We ran DFT-r2SCAN on the Ti-Fe-Ru-Al compound TiFeRu₄Al₂ (space group I4₁/amd, tetragonal) and found that its mean atomic volume is 13.4 A^3/atom.